A strontium interstitial in O6Sc2Sr3 (No. 139) was studied in r²SCAN with HSE06 band edges (remark: further charges may be stable), where its unpaired electron number in the q = +2 state equals 0.00 and its unpaired electron number in the q = +1 state equals 1.